First-principles data

| Compound | Case | Theory | Remark | Result |
|---|---|---|---|---|
| amorphous In-Ga-O with In:Ga = 1:2 | O atom (bonded to 1 In and 3 Ga; 3.48 Å from the defect) at an O vacancy (charge +2; the missing O was bonded to 1 In and 2 Ga; nearest metals Ga at 1.7 Å, Ga at 2.0 Å, In at 2.5 Å, Ga at 3.0 Å and Ga at 3.0 Å) | HSE06 on r2SCAN geometries | such values missed their lab check; a learned potential made the glass | ¹⁷O quadrupole coupling constant (C_Q) 1.71 MHz |
| amorphous In-Ga-Zn oxide (In:Ga:Zn = 2:3:1) | O atom (neighbours Ga at 1.86 Å (which has 4 O), Ga at 1.93 Å (5 O), In at 2.24 Å (6 O); 2.55 Å from the defect) at interstitial H (charge -1; as H on metal; nearest metals Ga at 1.7 Å, Zn at 1.7 Å, Ga at 2.5 Å, In at 3.5 Å and In at 3.6 Å) | HSE06 on r2SCAN geometries | such values missed their lab check; a learned potential made the glass; usually not the lowest form at this charge; includes a lasting rearrangement of the glass | ¹⁷O quadrupole coupling constant (C_Q) 3.69 MHz; quadrupole asymmetry parameter η 0.62 |
| amorphous Ga-Zn oxide (Ga:Zn = 1:5) | O atom (bonded to 1 Ga and 3 Zn; 3.49 Å from the defect) at interstitial H (charge -1; as H on metal; nearest metals Zn at 1.7 Å, Zn at 2.0 Å, Zn at 2.4 Å, Zn at 2.5 Å and Zn at 2.9 Å) | HSE06 on r2SCAN geometries | such values missed their lab check; a learned potential made the glass; usually not the lowest form at this charge | ¹⁷O quadrupole coupling constant (C_Q) -3.23 MHz |
| In-Ga-Zn oxide (amorphous, 2:1:3 metal atomic ratio) | O atom (bonded to 3 In and 1 Zn at 1.99 to 2.29 Å), no defects, quench #4 | r2SCAN with semicore states | such values missed their lab check; a learned potential made the glass | ¹⁷O quadrupole coupling constant (C_Q) 2.52 MHz |
| amorphous In-Ga-O with In:Ga = 1:5 | O atom (bonded to 2 In and 1 Ga at 1.86 to 2.26 Å), no defects, quench #3 | r2SCAN with semicore states | such values missed their lab check; a learned potential made the glass | ¹⁷O quadrupole coupling constant (C_Q) 3.96 MHz |
| amorphous In-Ga-O with In:Ga = 1:1 | O atom (bonded to 3 In at 2.04 to 2.07 Å), no defects, quench #5 | r2SCAN with semicore states | such values missed their lab check; a learned potential made the glass | ¹⁷O quadrupole coupling constant (C_Q) 4.49 MHz |
| amorphous Ga-Zn-O with Ga:Zn = 2:1 | O atom (bonded to 1 Ga and 2 Zn at 1.82 to 1.94 Å), no defects, quench #5 | r2SCAN with semicore states | such values missed their lab check; a learned potential made the glass | ¹⁷O quadrupole coupling constant (C_Q) 3.93 MHz |
| amorphous In-Zn oxide (In:Zn = 5:1) | O atom (bonded to 4 In at 2.07 to 2.36 Å) (the lower in coupling of 2 such), defect-free, quenched sample 3 | r2SCAN with semicore states | such values missed their lab check; a learned potential made the glass | ¹⁷O quadrupole coupling constant (C_Q) 2.10 MHz |
| In-Ga-Zn oxide (amorphous, 1:1:2 metal atomic ratio) | O atom (bonded to 1 In and 2 Ga; 3.23 Å from the defect) at an O vacancy (charge 0; the missing O was bonded to 1 In and 2 Zn; nearest metals Zn at 1.6 Å, Zn at 1.6 Å, In at 2.1 Å, Zn at 2.8 Å and In at 3.0 Å) | LAK on r2SCAN geometries | such values missed their lab check; a learned potential made the glass | ¹⁷O quadrupole coupling constant (C_Q) 5.32 MHz |
| amorphous Ga-Zn-O with Ga:Zn = 1:1 | O atom (bonded to 1 Ga and 3 Zn at 1.85 to 2.29 Å), no defects, quench #5 | r2SCAN with semicore states | such values missed their lab check; a learned potential made the glass | ¹⁷O quadrupole coupling constant (C_Q) -3.37 MHz |
| In-Ga-Zn oxide (amorphous, 1:1:4 metal atomic ratio) | O atom (neighbours Ga at 1.82 Å (which has 4 O), Zn at 1.90 Å (3 O), Zn at 1.95 Å (4 O); 3.13 Å from the defect) at an O vacancy (charge 0; the missing O was bonded to 3 Zn; nearest metals Zn at 1.6 Å, Zn at 1.7 Å, Zn at 2.1 Å, Zn at 3.0 Å and Zn at 3.0 Å) | LAK on r2SCAN geometries | such values missed their lab check; a learned potential made the glass; the sign means little, as η is near 1 | ¹⁷O quadrupole coupling constant (C_Q) -4.30 MHz; quadrupole asymmetry parameter η 0.91 |
| amorphous In-Ga-Zn oxide (In:Ga:Zn = 3:1:1) | O atom (bonded to 2 In and 2 Zn at 1.94 to 2.12 Å), defect-free, quenched sample 8 | LAK on r2SCAN geometries | such values missed their lab check; a learned potential made the glass | ¹⁷O quadrupole coupling constant (C_Q) -1.78 MHz |
| amorphous Ga-Zn-O with Ga:Zn = 5:1 | O atom (bonded to 3 Ga at 1.86 to 1.90 Å), no defects, quench #5 | r2SCAN with semicore states | such values missed their lab check; a learned potential made the glass | ¹⁷O quadrupole coupling constant (C_Q) 6.25 MHz |
| amorphous In-Zn oxide (In:Zn = 1:2) | O atom (bonded to 2 In and 2 Zn at 1.97 to 2.25 Å), defect-free, quenched sample 6 | LAK on r2SCAN geometries | such values missed their lab check; a learned potential made the glass | ¹⁷O quadrupole coupling constant (C_Q) 5.12 MHz |
| In-Ga-Zn oxide (amorphous, 1:4:1 metal atomic ratio) | O atom (bonded to 3 Ga; 3.67 Å from the defect) at interstitial H (charge +1; as a hydroxyl; nearest metals Ga at 2.4 Å, In at 2.8 Å, Ga at 2.8 Å, Ga at 3.0 Å and In at 3.1 Å) | HSE06 on r2SCAN geometries | such values missed their lab check; a learned potential made the glass | ¹⁷O quadrupole coupling constant (C_Q) 4.52 MHz |
| amorphous Ga-Zn-O with Ga:Zn = 1:2 | O atom (bonded to 1 Ga and 2 Zn; 2.95 Å from the defect) at interstitial H (charge -1; as a hydroxyl; nearest metals Zn at 2.5 Å, Ga at 2.5 Å, Zn at 2.6 Å, Ga at 2.7 Å and Zn at 2.8 Å) | HSE06 on r2SCAN geometries | such values missed their lab check; a learned potential made the glass; it may ionize in a larger cell; metals trap two of the electrons, and in HSE06 such forms are almost never as stable as charge +1; the sign means little, as η is near 1 | ¹⁷O quadrupole coupling constant (C_Q) -4.01 MHz |
| amorphous In-Ga-Zn oxide (In:Ga:Zn = 2:1:2) | O atom (bonded to 1 In, 1 Ga and 2 Zn; 3.11 Å from the defect) at two interstitial H from a split H2 (charge 0; as one H on metal and a hydroxyl; the metals nearest to either H are In at 1.9 Å, Zn at 2.4 Å, Zn at 2.4 Å, Zn at 2.5 Å and Zn at 2.5 Å) | LAK on r2SCAN geometries | such values missed their lab check; a learned potential made the glass | ¹⁷O quadrupole coupling constant (C_Q) 1.32 MHz |
| In-Ga-Zn oxide (amorphous, 10:1:1 metal atomic ratio) | O atom (bonded to 3 In and 1 Zn; 3.93 Å from the defect) at interstitial H (charge -1; as H on metal; nearest metals Ga at 1.6 Å, In at 2.9 Å, In at 3.1 Å, Zn at 3.2 Å and In at 3.3 Å) | HSE06 on r2SCAN geometries | such values missed their lab check; a learned potential made the glass; the structure isn't a minimum in HSE06; usually not the lowest form at this charge | ¹⁷O quadrupole coupling constant (C_Q) 2.30 MHz |
| amorphous In-Ga-O with In:Ga = 2:1 | O atom (bonded to 3 In and 1 Ga at 2.13 to 2.19 Å), no defects, quench #8 | r2SCAN with semicore states | such values missed their lab check; a learned potential made the glass; the sign means little, as η is near 1 | ¹⁷O quadrupole coupling constant (C_Q) 3.29 MHz |
| amorphous In-Ga-Zn oxide (In:Ga:Zn = 5:1:3) | O atom (bonded to 2 In and 2 Zn; 3.45 Å from the defect) at interstitial H (charge -1; as a hydroxyl; nearest metals Zn at 2.3 Å, In at 2.6 Å, Ga at 2.8 Å, In at 2.9 Å and Zn at 3.0 Å) | LAK on r2SCAN geometries | such values missed their lab check; a learned potential made the glass; it may ionize in a larger cell; metals trap two of the electrons, and in HSE06 such forms are almost never as stable as charge +1; the sign means little, as η is near 1 | ¹⁷O quadrupole coupling constant (C_Q) 0.64 MHz |
| In-Ga-Zn oxide (amorphous, 5:1:6 metal atomic ratio) | O atom (bonded to 3 In and 1 Zn at 2.02 to 2.18 Å), no defects, quench #6 | r2SCAN with semicore states | such values missed their lab check; a learned potential made the glass | ¹⁷O quadrupole coupling constant (C_Q) 2.05 MHz |
| amorphous InGaZnO4 of low density (5.53 g/cm³) | O atom (bonded to 1 In, 1 Ga and 1 Zn; 2.79 Å from the defect) at an O vacancy with one H 2.5 Å away (charge -1; as H on metal; the missing O was bonded to 4 In; the metals nearest to the vacant site are In at 1.9 Å, In at 2.0 Å, In at 2.5 Å, In at 2.7 Å and Ga at 3.6 Å) | r²SCAN | such values missed their lab check; a learned potential made the glass; metals trap two of the electrons, and in HSE06 such forms are almost never as stable as charge +1; includes a lasting rearrangement of the glass | ¹⁷O quadrupole coupling constant (C_Q) 4.92 MHz; quadrupole asymmetry parameter η 0.41 |
| amorphous Ga2O3 | O atom (bonded to 3 Ga at 1.82 to 1.94 Å) (the lower in coupling of 2 such), defect-free, quenched sample 8 | LAK on r2SCAN geometries | such values missed their lab check; a learned potential made the glass | ¹⁷O quadrupole coupling constant (C_Q) 3.93 MHz |
| In-Ga-Zn oxide (amorphous, 1:3:6 metal atomic ratio) | O atom (bonded to 2 Ga and 1 Zn; 3.93 Å from the defect) at an O vacancy (charge +2; the missing O was bonded to 1 Ga and 2 Zn; nearest metals Zn at 2.3 Å, Zn at 2.4 Å, Ga at 2.5 Å, Zn at 2.9 Å and Ga at 3.0 Å) | HSE06 on r2SCAN geometries | such values missed their lab check; a learned potential made the glass | ¹⁷O quadrupole coupling constant (C_Q) 4.82 MHz |
| amorphous In-Ga-Zn oxide (In:Ga:Zn = 3:2:1) | O atom (bonded to 1 In and 2 Ga at 1.85 to 2.32 Å), defect-free, quenched sample 6 | LAK on r2SCAN geometries | such values missed their lab check; a learned potential made the glass; the sign means little, as η is near 1 | ¹⁷O quadrupole coupling constant (C_Q) 4.41 MHz |
| amorphous In-Ga-O with In:Ga = 3:1 | O atom (bonded to 2 In and 1 Ga at 1.85 to 2.13 Å), no defects, quench #5 | r2SCAN with semicore states | such values missed their lab check; a learned potential made the glass | ¹⁷O quadrupole coupling constant (C_Q) 4.05 MHz |
| In-Ga-Zn oxide (amorphous, 1:2:1 metal atomic ratio) | O atom (bonded to 3 Ga at 1.84 to 1.98 Å), no defects, quench #8 | LAK on r2SCAN geometries | such values missed their lab check; a learned potential made the glass | ¹⁷O quadrupole coupling constant (C_Q) 4.37 MHz |
| a-In$_{2}$O$_{3}$ | O atom (bonded to 4 In; to 3 In without the defect; 2.90 Å from the defect) at interstitial H (charge -1; as a hydroxyl; nearest metals In at 2.6 Å, In at 2.7 Å, In at 2.7 Å, In at 2.7 Å and In at 2.9 Å) | r²SCAN | such values missed their lab check; a learned potential made the glass; it may ionize in a larger cell; metals trap two of the electrons, and in HSE06 such forms are almost never as stable as charge +1 | ¹⁷O quadrupole coupling constant (C_Q) 2.78 MHz; quadrupole asymmetry parameter η 0.36 |
| In-Ga-Zn oxide (amorphous, 3:1:2 metal atomic ratio) | O atom (bonded to 2 In and 2 Zn; 3.32 Å from the defect) at an O vacancy (charge 0; the missing O was bonded to 3 In; nearest metals In at 1.9 Å, In at 1.9 Å, In at 2.3 Å, Zn at 3.5 Å and Zn at 3.5 Å) | LAK on r2SCAN geometries | such values missed their lab check; a learned potential made the glass | ¹⁷O quadrupole coupling constant (C_Q) 2.67 MHz |
| amorphous In-Zn-O with In:Zn = 1:3 | O atom (bonded to 3 In and 1 Zn; 3.88 Å from the defect) at an O vacancy (charge +2; the missing O was bonded to 1 In and 3 Zn; nearest metals Zn at 2.2 Å, Zn at 2.2 Å, In at 2.6 Å, Zn at 2.6 Å and Zn at 3.5 Å) | r²SCAN | such values missed their lab check; a learned potential made the glass | ¹⁷O quadrupole coupling constant (C_Q) 1.65 MHz; quadrupole asymmetry parameter η 0.11 |
| amorphous In-Ga-Zn oxide (In:Ga:Zn = 4:1:1) | O atom (bonded to 3 In and 1 Zn; 2.52 Å from the defect) at an O vacancy holding one H (charge -1; as H on metal; the missing O was bonded to 4 In; nearest metals In at 1.6 Å, In at 2.0 Å, In at 2.3 Å, In at 2.7 Å and In at 3.8 Å) | r²SCAN | such values missed their lab check; a learned potential made the glass; it may ionize in a larger cell; metals trap two of the electrons, and in HSE06 such forms are almost never as stable as charge +1 | ¹⁷O quadrupole coupling constant (C_Q) 3.33 MHz; quadrupole asymmetry parameter η 0.34 |
| In-Ga-Zn oxide (amorphous, 2:1:1 metal atomic ratio) | O atom (bonded to 1 In and 2 Zn; 3.44 Å from the defect) at an O vacancy with one H 3.1 Å away (charge -1; as H on metal; the missing O was bonded to 1 Ga and 2 Zn; the metals nearest to the vacant site are Zn at 1.6 Å, Ga at 1.6 Å, Zn at 2.2 Å, Zn at 2.6 Å and In at 3.3 Å) | r²SCAN | such values missed their lab check; a learned potential made the glass; the structure isn't a minimum in HSE06; it may ionize in a larger cell; metals trap two of the electrons, and in HSE06 such forms are almost never as stable as charge +1 | ¹⁷O quadrupole coupling constant (C_Q) 4.65 MHz; quadrupole asymmetry parameter η 0.52 |